Simulation summary

[r2SCAN on HSE06 geometries] monoclinic zirconium(IV) oxide, defect pair of zirconium-site lanthanum and an oxygen vacancy, charge -2, spin 1/2, on the O site with 3 Zr at a mean 2.09 Å, about C1 symmetry, nucleus: Zr with 7 O at 2.11 to 2.26 Å, 3.27 Å from the atom with the most spin (remark: hardly checked against measurements for such a metal; the orbital term is left out, and may be large; the isotropic part lacks core polarization; in a test radical the isotropic part was over 25% off the all-electron value): axial ⁹¹Zr hyperfine coupling b (A∥ = a + 2b) = -5.52 MHz